compound, symmetry, functional, result
YCoSi₃, "Cmmm, No. 65", r2SCAN, "plasma frequency 3.74 eV; vF,rms 4.11 ×10⁵ m/s; resistivity–mean free path product (ρλ) 15.9 ×10⁻¹⁶ Ω m²; min. plasma freq. 2.77 eV; ħω_p (max) 4.30 eV; resistivity–mean free path product along the best axis 12.2 ×10⁻¹⁶ Ω m²"
LiPuO4, P21/c, r2SCAN, DOS effective mass md* of the conduction band 6.2 mₑ; effective density of states at the conduction band edge at 300 K 3.8e+20 per cm³; energy separation to the next conduction band of the same spin 0.08 eV; effective mass (holes) 5.5 mₑ; hole density-of-states effective mass 9.5 mₑ; effective DOS Nv (T = 300 K) 7.3e+20 per cm³
PbFeMo₂O₈, "C2/m, No. 12", r²SCAN+U, computed smallest direct gap 1.77 eV; computed band gap including spin-orbit coupling 1.44 eV
PbBiCu₄FeS₆, "Pmc2₁, No. 26", r2SCAN, net spin moment 0.00 μB per atom
SmPtAs, "P6₃/mmc, No. 194", r2SCAN, principal EFG component Vzz at the As site -10.7 ×10²¹ V/m²; η of the EFG at As 0.00; magnitude of e²qQ/h at the As site 80.2 MHz; As NQR frequency ν_NQR (highest line) 40.1 MHz
Cs₂TlBaBr₆, "P2₁/c, No. 14", r²SCAN+rVV10, mean net atomic charge of Cs from Bader analysis 0.85 e; mean net atomic charge of Tl from Bader analysis 0.91 e; mean net atomic charge of Ba from Bader analysis 1.54 e; mean net atomic charge of Br from Bader analysis -0.69 e
Gd₂ZrO₅, "Cmcm, No. 63", r2SCAN, site-averaged Gd spin moment (incl. induced contributions) 7 μB
LaAg₂Sn₂, "C2/m, No. 12", r2SCAN, average interband ε₂ between 800 and 2500 nm 28
TiVMnCo, "P4mm, No. 99", r2SCAN, perceptual lightness L* 82; a* -1; CIE 1976 b* coordinate 0.00; metric chroma C*ab 1
Ag6SbAsS6, R3, r2SCAN, electron effective mass 0.46 mₑ
ZrCrP, P4/nmm, r2SCAN, mean net atomic charge of Zr from Bader analysis 1.37 e; mean net atomic charge of Cr from Bader analysis 0.49 e; mean net atomic charge of P from Bader analysis -1.86 e
V₂Ru₃In, "P4/mmm, No. 123", r2SCAN, Fermi-level DOS projected onto V 3d orbitals (per eV per V atom) 1.28; Fermi-level DOS projected onto Ru 4d orbitals (per eV per Ru atom) 0.55; Fermi-level DOS projected onto In 5s orbitals (per eV per In atom) 0.018; Fermi-level DOS projected onto In 5p orbitals (per eV per In atom) 0.18
NaIn₃S₅, "Pbam, No. 55", r2SCAN, shear modulus 27.6 GPa; Young's modulus 71.3 GPa; Poisson ratio 0.29; theoretical density 4.52 g/cm³; inverse volume compressibility 57.1 GPa; elastic anisotropy (universal index) 0.23
Ca₄Mg₄O(PO₄)₄F₃, "C2, No. 5", HSE06, max abs(m) in O atomic spheres 0.76 μB
Cs2Hf2O5, C2/m, r2SCAN, valence-band separation Ev1 − Ev2 0.09 eV
ScZr₂Ga₂, "P4/mbm, No. 127", r2SCAN, first-neighbor distance r(Ga–Ga) 2.53 Å; Zr–Ga nearest-neighbor distance 2.81 Å; Sc–Ga nearest-neighbor distance 2.87 Å